Simulation summary

Q: What does PBE give for Ag₃Zn in Pm-3m (remark: doubtful)?
A: The DOS near EF (about ±0.2 eV) is 0.265 states/eV per atom.

Q: What does PBE give for the (110) surface plane of rock-salt HfC in Fm-3m (d_slab = 4.9 Å)?
A: The DOS near EF (about ±0.2 eV) is 0.479 states/eV per atom.

Task: estimate the r2SCAN result for a slab cut parallel to the (10-10) plane of CaGa₂ (thickness ~8 Å, Sn replacing the outermost Ga atoms) (remark: doubtful).
Answer: DOS near EF (about ±0.2 eV) 0.491 states/eV per atom

Q: What does PBE give for the (11-20) surface of TaNbC2 in P-6m2 (3.7 Å film)?
A: The DOS near EF (about ±0.2 eV) is 0.307 states/eV per atom.